{"compound": "the reaction BOC(CF3)(CHC(CF3)(O))* → hfac* + B* on Rh(100)", "system": "hfac: hexafluoroacetylacetonate", "method": "harmonic transition-state theory on RPBE//rev-vdW-DF2", "decadic logarithm of the forward rate coefficient in s⁻¹ at 200 °C": 2.9, "decadic logarithm of the forward rate coefficient in s⁻¹ at 300 °C": 4.7, "decadic logarithm of the forward rate coefficient in s⁻¹ at 400 °C": 5.9, "300 °C reverse rate constant per site at unit coverages, log10(k/s⁻¹)": 5.0}
{"compound": "step in which adsorbed OCHCH2CO and adsorbed O react to give adsorbed OCCH2CO and adsorbed OH on Ir(100)", "method": "harmonic transition-state theory on optB88-vdW//rev-vdW-DF2", "remark": "the same calculation in rev-vdW-DF2 missed its lab check on barriers", "log10 of the site-normalized forward rate constant in s⁻¹ at unit coverages, 200 °C": 6.4, "log10 of the site-normalized forward rate constant in s⁻¹ at unit coverages, 300 °C": 7.4, "log10 of the site-normalized forward rate constant in s⁻¹ at unit coverages, 400 °C": 8.2, "300 °C reverse rate constant per site at unit coverages, log10(k/s⁻¹)": 2.7}
{"compound": "the reaction CH3N(CH3)CHCH2* → N(CH3)2* + CH2CH* on Al-terminated NiAl(100)", "method": "harmonic transition-state theory on RPBE//rev-vdW-DF2", "decadic logarithm of the forward rate coefficient in s⁻¹ at 200 °C": 5.5, "decadic logarithm of the forward rate coefficient in s⁻¹ at 300 °C": 7.1, "decadic logarithm of the forward rate coefficient in s⁻¹ at 400 °C": 8.2, "300 °C reverse rate constant per site at unit coverages, log10(k/s⁻¹)": 0.3, "log10 of the reactive sticking coefficient at 300 °C": -1.8}
{"compound": "surface reaction CH2NH2* → CH2NH* + H* over θ-CuAl2(101) (Al/Cu termination)", "method": "harmonic transition-state theory on r2SCAN+rVV10//rev-vdW-DF2", "remark": "the same calculation in rev-vdW-DF2 missed its lab check on barriers", "decadic logarithm of the forward rate coefficient in s⁻¹ at 200 °C": 2.7, "decadic logarithm of the forward rate coefficient in s⁻¹ at 300 °C": 4.6, "decadic logarithm of the forward rate coefficient in s⁻¹ at 400 °C": 5.9, "300 °C reverse rate constant per site at unit coverages, log10(k/s⁻¹)": 2.4}
{"compound": "reaction (CH3)3CNH2* → CH3C(CH2)(CH3)NH2* + H* on Ru(0001) precovered with 1.3 DMBD per nm²", "system": "1.59 nm² cell, dmbd: 2,3-dimethylbutadiene", "method": "harmonic transition-state theory on RPBE//rev-vdW-DF2", "remark": "may be too fast, as any rise to the separated fragments isn't counted", "decadic logarithm of the forward rate coefficient in s⁻¹ at 200 °C": 3.9, "decadic logarithm of the forward rate coefficient in s⁻¹ at 300 °C": 5.4, "decadic logarithm of the forward rate coefficient in s⁻¹ at 400 °C": 6.5}
{"compound": "decomposition of surface-bound MoO2Cl2 to surface-bound MoOCl2 and O on Mo(321) with 5.4 coadsorbed Si atoms per nm²", "system": "periodic surface cell of 1.11 square nanometres", "method": "harmonic transition-state theory on optB88-vdW//rev-vdW-DF2", "remark": "the same calculation in rev-vdW-DF2 missed its lab check on clean surfaces' barriers; it may split as it lands; may be too fast, as any rise to the separated fragments isn't counted", "decadic logarithm of the forward rate coefficient in s⁻¹ at 200 °C": 8.7, "decadic logarithm of the forward rate coefficient in s⁻¹ at 300 °C": 9.4, "decadic logarithm of the forward rate coefficient in s⁻¹ at 400 °C": 9.8}
{"compound": "the reaction Hf(cyclo[CCHCHCHCH])(NH)* → Hf(NH)* + cyclo[CCHCHCHCH]* on Hf/N-terminated HfN(100)", "method": "harmonic transition-state theory on RPBE//rev-vdW-DF2", "remark": "a much lower path may exist; DFT didn't follow the whole path; the saddle is mainly another motion than the bond's breaking", "decadic logarithm of the forward rate coefficient in s⁻¹ at 200 °C": -14.7, "decadic logarithm of the forward rate coefficient in s⁻¹ at 300 °C": -9.9, "decadic logarithm of the forward rate coefficient in s⁻¹ at 400 °C": -6.6, "300 °C reverse rate constant per site at unit coverages, log10(k/s⁻¹)": 4.0}
{"compound": "decomposition of adsorbed Al(acac)(CH3CH(CH2)CH3)2 to adsorbed Al(CH3CH(CH2)CH3)2 and adsorbed acetylacetonate on the Al/Ru-terminated (110) surface of RuAl", "system": "acac: acetylacetonate", "method": "harmonic transition-state theory on rev-vdW-DF2", "remark": "this method missed its lab check on barriers; the barrier may be too low, as DFT didn't follow the whole path; DFT didn't follow the whole path", "decadic logarithm of the forward rate coefficient in s⁻¹ at 200 °C": 3.1, "decadic logarithm of the forward rate coefficient in s⁻¹ at 300 °C": 5.0, "decadic logarithm of the forward rate coefficient in s⁻¹ at 400 °C": 6.4, "300 °C reverse rate constant per site at unit coverages, log10(k/s⁻¹)": 6.5, "log10 of the reactive sticking coefficient at 300 °C": 0.0}
{"compound": "the reaction SiH2Cl2* → SiH2Cl* + Cl* on Si-terminated C54-TiSi2(111) precovered with 4.4 CH3CH(CH3)O per nm²", "system": "1.36 nm² cell", "method": "harmonic transition-state theory on rev-vdW-DF2", "remark": "this method missed its lab check on clean surfaces' barriers; the surface itself rearranges; the layer rearranges into a lower form than its reference; an adsorbed state may be short-lived; the layer has a lower arrangement that the search missed; counts from the reactant's rearranged layer; the top may be too high, as its layer is in a higher form than the reactant's; the search may have missed a lower arrangement of the layer; getting through the layer probably has a higher barrier", "decadic logarithm of the forward rate coefficient in s⁻¹ at 200 °C": -2.3, "decadic logarithm of the forward rate coefficient in s⁻¹ at 300 °C": -0.1, "decadic logarithm of the forward rate coefficient in s⁻¹ at 400 °C": 1.4}
{"compound": "step in which adsorbed WO(C2H5)F3 and adsorbed H react to give adsorbed WOF3 and adsorbed C2H6 on W(110)", "method": "harmonic transition-state theory on rev-vdW-DF2", "remark": "this method missed its lab check on barriers", "log10 of the site-normalized forward rate constant in s⁻¹ at unit coverages, 200 °C": 0.9, "log10 of the site-normalized forward rate constant in s⁻¹ at unit coverages, 300 °C": 3.1, "log10 of the site-normalized forward rate constant in s⁻¹ at unit coverages, 400 °C": 4.7, "300 °C reverse rate constant per site at unit coverages, log10(k/s⁻¹)": 0.1}
{"compound": "the reaction SiBrI* → SiI* + Br* on Mo/Si-terminated tetragonal MoSi2(110)", "method": "harmonic transition-state theory on RPBE//rev-vdW-DF2", "remark": "no saddle, as the path falls straight to the products", "decadic logarithm of the forward rate coefficient in s⁻¹ at 200 °C": 11.6, "decadic logarithm of the forward rate coefficient in s⁻¹ at 300 °C": 11.7, "decadic logarithm of the forward rate coefficient in s⁻¹ at 400 °C": 11.8, "300 °C reverse rate constant per site at unit coverages, log10(k/s⁻¹)": 9.6}